Simulation summary

formula	space group	case	theory	remark	result
C2Cl4N3P	Cmcm	+0.75% (010) biaxial strain	r2SCAN+D3(BJ)	-	computed VBM–CBM gap 3.98 eV
V2MoNi	P4/mmm	-	DFT (r2SCAN)	-	volume 13.1 Å³ per atom
Cu2Al5	I4/mmm	-1.5% biaxial strain in the (100) plane	DFT (PBEsol)	-	computed VBM–CBM gap 0.00 eV
Ca5Cd	C2/m	-	r2SCAN+SOC	-	volume 38.1 Å³ per atom
LaB4C4	P-6m2	+1.2% (0001) biaxial strain	PET-MAD-S 1.6 (machine-learned potential)	-	volume 13.1 Å³ per atom
Tl3TeO3F3	R3	-	hybrid DFT (HSE06)	-	computed lowest direct band-gap energy E_dir 4.302 eV; optical transition energy (median) 8.035 eV
hcp Rh	-	-	hybrid DFT (HSE06)	-	N(E) within ~0.2 eV of EF 1.113 states/eV per atom
MoPd4	R-3m	-	DFT (r2SCAN)	-	a-axis length 2.764 Å; c-axis length 33.94 Å; density 11.57 g/cm³; mean distance to the closest neighbouring atom 2.741 Å
rock-salt RbF	Fm-3m	-	WC	-	electron effective mass 0.47 m₀
In7Te	Fm-3m	-0.8% axial strain in the [111] direction	DFT (r2SCAN)	doubtful: the k-mesh, or the interpolation on it, may be too coarse	a-axis length 9.605 Å; density 6.981 g/cm³; d_max from Te to its first coordination shell 3.407 Å; average transverse strain 0.213 %
Sc6Te2S	C2/m	-	PET-OMat-S (machine-learned potential)	-	enthalpy of formation -0.98 eV per atom
Cu2CdZrTe4	Aem2	-	r2SCAN+SOC	-	enthalpy of formation -0.38 eV per atom